First-principles data

r2SCAN+SOC predicts that Hf4ZrTi2IrSi8 (Pm) (remark: doubtful: it includes the strain energy of another functional's geometry) has an energy of mixing from Hf4Ti3IrSi8 and Hf4Zr3IrSi8 in the Pm structure of -0.539 meV/atom.